Calculations on cubic CaFe3O4 in Pm-3m, cubic with r2SCAN meta-GGA (remark: doubtful: the cell and its end members may not have kept one structure) yield an enthalpy of mixing ΔH_mix from the Fm-3m end members CaO and FeO of 111.4 meV per atom.

With r2SCAN meta-GGA, we obtain for cubic Ca3FeO4 in Pm-3m, cubic (remark: doubtful: the cell and its end members may not have kept one structure) an enthalpy of mixing ΔH_mix from the Fm-3m end members CaO and FeO of 104.7 meV per atom.